atomic H adsorbed on α-cristobalite SiO2(101) with 4.9 Si-H per nm², coverage 0.61 per nm² / r²SCAN+rVV10 (remark: at best metastable, as a reacted form is lower in r2SCAN+rVV10) / slab deformation energy: 0.00 eV / interaction energy of adsorbate and substrate frozen in their adsorbed geometries: -0.08 eV / nonlocal dispersion contribution to the adsorption energy: -0.03 eV / ΔZPE of adsorption: 0.03 eV / top harmonic vibrational wavenumber of the adsorbate: 202 1/cm